DFT results

[Cr(H2O)6]³⁺ + C6H4N3⁻ ⇌ [Cr(C6H5N3)(OH)(H2O)4]²⁺ + H2O in water, ligand, in any protonation state: benzotriazole; PBE0-D3(BJ)/SMD//B3LYP-D4 with no outer waters (remark: the same calculation in ωB97M-V/SMD missed its lab check; the method's mean absolute error on like measurements is 8.8 log units); decadic logarithm of the complexation constant at 25 °C 18.6
[Al(H2O)6]3+ + Cl- = [AlCl(H2O)5]2+ + H2O (aqueous); LC-ωPBE-D3(BJ)/SMD//B3LYP-D4 with no outer waters (remark: the same calculation in ωB97M-V/SMD missed its lab check; the method's mean absolute error on like measurements is 8.8 log units); decadic logarithm of the complexation constant at 25 °C 8.1
the aqueous equilibrium [Ru(H2O)6]³⁺ + C7H6N2 ⇌ [Ru(C7H6N2)(H2O)5]³⁺ + H2O, ligand, in any protonation state: benzimidazole; LC-ωPBE-D3(BJ)/SMD//B3LYP-D4 with no outer waters (remark: the same calculation in ωB97M-V/SMD missed its lab check; the method's mean absolute error on like measurements is 8.8 log units); decadic logarithm of the complexation constant at 25 °C 11.8
the aqueous equilibrium [Ga(H2O)6]³⁺ + C3H3N2⁻ ⇌ [Ga(C3H4N2)(OH)(H2O)4]²⁺ + H2O, ligand, in any protonation state: pyrazole; ωB97M-V/SMD//B3LYP-D4 with 12 explicit outer waters (remark: this method missed its lab check; the method's mean absolute error on like measurements is 1.8 log units); decadic logarithm of the complexation constant at 25 °C 13.7; standard molar Gibbs energy of reaction at 25 °C -78.2 kJ/mol
aqueous-phase ligand substitution step [Hg(H2O)6]²⁺ + NH3 ⇄ [Hg(NH3)(H2O)5]²⁺ + H2O; ωB97M-V/SMD//B3LYP-D4 with 12 explicit outer waters plus a DLPNO-CCSD(T) correction found without them (remark: the same calculation in ωB97M-V/SMD missed its lab check; the method's mean absolute error on like measurements is 2.3 log units); decadic logarithm of the complexation constant at 25 °C 10.1
the aqueous equilibrium [Cu(H2O)6]²⁺ + C2H6O7P2²⁻ ⇌ [Cu(C2H6O7P2)(H2O)3] + 3 H2O, ligand, in any protonation state: 1-hydroxyethane-1,1-diphosphonate; ωB97M-V/SMD//B3LYP-D4 with no outer waters (remark: this method missed its lab check; the method's mean absolute error on like measurements is 8.1 log units); decadic logarithm of the complexation constant at 25 °C 17.3; standard molar Gibbs energy of reaction at 25 °C -98.5 kJ/mol
the aqueous equilibrium [Cu(NH2OH)(H2O)5]²⁺ + NH2OH ⇌ [Cu(NH2OH)2(H2O)4]²⁺ + H2O, ligand, in any protonation state: hydroxylamine; PBE0-D3(BJ)/SMD//B3LYP-D4 with 12 explicit outer waters (remark: the same calculation in ωB97M-V/SMD missed its lab check; the method's mean absolute error on like measurements is 2.2 log units); decadic logarithm of the complexation constant at 25 °C 3.7
the aqueous equilibrium [Sn(NH3)4]²⁺ + NH3 ⇌ [Sn(NH3)5]²⁺; ωB97M-V/SMD//B3LYP-D4 with 12 explicit outer waters (remark: this method missed its lab check; the method's mean absolute error on like measurements is 1.8 log units); decadic logarithm of the complexation constant at 25 °C 0.8; standard molar Gibbs energy of reaction at 25 °C -4.7 kJ/mol
reaction of [Hg(H2O)6]²⁺ with NO3⁻ in water to give [Hg(NO3)(H2O)5]⁺ and H2O, ligand, in any protonation state: nitrate; r2SCAN-D4/SMD//B3LYP-D4 with 12 explicit outer waters (remark: the same calculation in ωB97M-V/SMD missed its lab check; the method's mean absolute error on like measurements is 1.9 log units); decadic logarithm of the complexation constant at 25 °C 2.7
[Bi(H2O)8]³⁺ + C2H2N3⁻ ⇌ [Bi(C2H3N3)(OH)(H2O)6]²⁺ + H2O in water, ligand, in any protonation state: 1,2,4-triazole; r2SCAN-D4/SMD//B3LYP-D4 with 12 explicit outer waters (remark: the same calculation in ωB97M-V/SMD missed its lab check; the method's mean absolute error on like measurements is 1.9 log units); decadic logarithm of the complexation constant at 25 °C 9.4
aqueous-phase ligand exchange equilibrium [Mn(H2O)6]³⁺ + NH3 ⇄ [Mn(NH3)(H2O)5]³⁺ + H2O; PBE0-D3(BJ)/SMD//B3LYP-D4 with no outer waters (remark: the same calculation in ωB97M-V/SMD missed its lab check; the method's mean absolute error on like measurements is 8.8 log units); decadic logarithm of the complexation constant at 25 °C 11.9
aqueous equilibrium [Al(SO4)(H2O)5]⁺ + SO4²⁻ ⇌ [Al(SO4)2(H2O)4]⁻ + H2O, ligand, in any protonation state: sulfate; PBE0-D3(BJ)/SMD//B3LYP-D4 with no outer waters (remark: the same calculation in ωB97M-V/SMD missed its lab check; the method's mean absolute error on like measurements is 8.8 log units); decadic logarithm of the complexation constant at 25 °C 14.3
the aqueous equilibrium [Ga(H3SiO4)(H2O)5]²⁺ + H3SiO4⁻ ⇌ [Ga(H3SiO4)2(H2O)4]⁺ + H2O, ligand, in any protonation state: silicate; LC-ωPBE-D3(BJ)/SMD//B3LYP-D4 with no outer waters (remark: the same calculation in ωB97M-V/SMD missed its lab check; the method's mean absolute error on like measurements is 8.8 log units); decadic logarithm of the complexation constant at 25 °C 17.0
aqueous equilibrium [Ce(H2O)9]⁴⁺ + C4H4O6²⁻ ⇌ [Ce(C4H4O6)(H2O)6]²⁺ + 3 H2O, ligand, in any protonation state: L-tartrate; ωB97M-V/SMD//B3LYP-D4 with 12 explicit outer waters (remark: this method missed its lab check; the method's mean absolute error on like measurements is 1.8 log units); decadic logarithm of the complexation constant at 25 °C 9.7; standard molar Gibbs energy of reaction at 25 °C -55.3 kJ/mol
reaction [Co(H2O)6]²⁺ + SO3²⁻ ⇌ [Co(SO3)(H2O)5] + H2O in aqueous solution, ligand, in any protonation state: sulfite; ωB97M-V/C-PCM//B3LYP-D4 with no outer waters (remark: the same calculation in ωB97M-V/SMD missed its lab check); decadic logarithm of the complexation constant at 25 °C 22.0
aqueous equilibrium [Hf(H2O)8]⁴⁺ + F⁻ ⇌ [HfF(H2O)7]³⁺ + H2O; ωB97M-V/SMD//B3LYP-D4 with no outer waters (remark: this method missed its lab check; the method's mean absolute error on like measurements is 8.1 log units); decadic logarithm of the complexation constant at 25 °C 27.6; standard molar Gibbs energy of reaction at 25 °C -157.5 kJ/mol
reaction of [Fe(H2O)6]²⁺ with C2H2N3⁻ in water to give [Fe(C2H2N3)(H2O)5]⁺ and H2O, ligand, in any protonation state: 1,2,4-triazole; ωB97M-V/C-PCM//B3LYP-D4 with no outer waters (remark: the same calculation in ωB97M-V/SMD missed its lab check); decadic logarithm of the complexation constant at 25 °C 10.5
reaction [ZrF4(H2O)4] + F⁻ ⇌ [ZrF5(H2O)]⁻ + 3 H2O in aqueous solution; r2SCAN-D4/SMD//B3LYP-D4 with no outer waters (remark: the same calculation in ωB97M-V/SMD missed its lab check; the method's mean absolute error on like measurements is 8.8 log units); decadic logarithm of the complexation constant at 25 °C 22.8
reaction of [Co(H2O)6]²⁺ with C2H3N4⁻ in water to give [Co(C2H3N4)(H2O)5]⁺ and H2O, ligand, in any protonation state: 3-amino-1,2,4-triazole; ωB97M-V/C-PCM//B3LYP-D4 with no outer waters (remark: the same calculation in ωB97M-V/SMD missed its lab check); decadic logarithm of the complexation constant at 25 °C 13.5
aqueous-phase ligand substitution step [Ni(H2O)6]²⁺ + C2H3N ⇄ [Ni(C2H3N)(H2O)5]²⁺ + H2O, ligand, in any protonation state: acetonitrile; r2SCAN-D4/SMD//B3LYP-D4 with 12 explicit outer waters (remark: the same calculation in ωB97M-V/SMD missed its lab check; the method's mean absolute error on like measurements is 1.9 log units); decadic logarithm of the complexation constant at 25 °C 5.3
aqueous-phase ligand substitution step [Pb(NH3)3(H2O)2]²⁺ + NH3 ⇄ [Pb(NH3)4(H2O)]²⁺ + H2O; PBE0-D3(BJ)/SMD//B3LYP-D4 with 12 explicit outer waters (remark: the same calculation in ωB97M-V/SMD missed its lab check; the method's mean absolute error on like measurements is 2.2 log units); decadic logarithm of the complexation constant at 25 °C -0.2
the aqueous equilibrium [Ga(NH3)2(H2O)4]³⁺ + NH3 ⇌ [Ga(NH3)3(H2O)3]³⁺ + H2O; ωB97M-V/SMD//B3LYP-D4 with no outer waters (remark: this method missed its lab check; the method's mean absolute error on like measurements is 8.1 log units); decadic logarithm of the complexation constant at 25 °C 6.1; standard molar Gibbs energy of reaction at 25 °C -34.6 kJ/mol
the aqueous equilibrium [Co(H2O)6]²⁺ + C5H8NO2⁻ ⇌ [Co(C5H8NO2)(H2O)4]⁺ + 2 H2O, ligand, in any protonation state: L-prolinate; PBE0-D3(BJ)/SMD//B3LYP-D4 with no outer waters (remark: the same calculation in ωB97M-V/SMD missed its lab check; the method's mean absolute error on like measurements is 8.8 log units); decadic logarithm of the complexation constant at 25 °C 13.4
formation of [Fe(CN)3(H2O)3] from [Fe(CN)2(H2O)4]⁺ and CN⁻ in aqueous solution with loss of H2O, ligand, in any protonation state: cyanide; ωB97M-V/SMD//B3LYP-D4 with no outer waters (remark: this method missed its lab check; the method's mean absolute error on like measurements is 8.1 log units); decadic logarithm of the complexation constant at 25 °C 16.0; standard molar Gibbs energy of reaction at 25 °C -91.1 kJ/mol